DFT results

OI-TiO2 (Pbca), (111) surface | r2SCAN meta-GGA | surface energy 0.90 J/m² [measured: TiO2 (brookite, Pbca): mean surface energy = 1 J/m² (calorimetry)]
LiBe2BO4 (Pmn21), (110) surface | r2SCAN meta-GGA | surface energy 1.17 J/m²
MgSb2S4(001) slab (Pnma) | r2SCAN meta-GGA | surface energy 0.24 J/m²
CuPd2Te2(111) slab (C2) | r2SCAN meta-GGA | surface energy 0.32 J/m²